1. alpha-Al2O3 in R-3c, vanadium (V, which isn't a vacancy) on Al's site, charge 0, spin 1, about C3 symmetry, nucleus: Al with 6 O at 1.85 to 1.99 Å, 2.69 Å from the atom with the most spin: r²SCAN on HSE06 geometries ²⁷Al quadrupolar coupling constant 2.67 MHz, spin-up minus spin-down electron count in the atom's Voronoi cell 0.000 electrons
2. Al1 N1, Zn_Al-Zr_Al associate, charge -1, spin 1/2, about Cs symmetry, nucleus: Al with 4 N at 1.84 to 1.90 Å, 3.26 Å from the atom with the most spin, mean of 2 alike: DFT-HSE06 (remark: the sign means little, as η is near 1) ²⁷Al quadrupolar coupling constant 2.86 MHz, quadrupolar asymmetry parameter ηQ 0.94
3. monoclinic ZrO2 in P21/c, no. 14, Al_Zr-Hf_Zr associate, charge 0, spin 1/2, about C1 symmetry, nucleus: Al with 6 O at 1.85 to 2.11 Å, part of the defect, 2.11 Å from the atom with the most spin: DFT-HSE06 (remark: a lower, rearranged state exists) ²⁷Al quadrupolar coupling constant 6.54 MHz, quadrupolar asymmetry parameter ηQ 0.61, spin-up minus spin-down electron count in the atom's Voronoi cell -0.007 electrons, PAW-sphere s spin population of the atom -0.002 electrons, p-orbital spin population in the atom's PAW sphere -0.003 electrons, d-orbital spin population in the atom's PAW sphere -0.001 electrons
4. beta-Ga2O3, Al_Ga-Fe_Ga associate, charge +1, spin 2, on the Ga site with 6 O at a mean 2.00 Å and the Ga site with 6 O at a mean 2.00 Å, about C1 symmetry, nucleus: Al with 6 O at 1.87 to 1.99 Å, part of the defect, 3.07 Å from the atom with the most spin: DD-PBE0 on HSE06 geometries (remark: the ground state is unsure) ²⁷Al quadrupolar coupling constant 5.28 MHz, spin-up minus spin-down electron count in the atom's Voronoi cell 0.003 electrons
5. monoclinic HfO2, Al_Hf-Y_Hf associate, charge -1, spin 1/2, about C1 symmetry, nucleus: Al with 6 O at 1.85 to 2.16 Å, part of the defect, 1.88 Å from the atom with the most spin: DFT-HSE06 (remark: this charge is never the stable one) ²⁷Al quadrupolar coupling constant -3.37 MHz, quadrupolar asymmetry parameter ηQ 0.38, spin-up minus spin-down electron count in the atom's Voronoi cell -0.005 electrons, PAW-sphere s spin population of the atom -0.002 electrons, p-orbital spin population in the atom's PAW sphere -0.003 electrons, d-orbital spin population in the atom's PAW sphere -0.001 electrons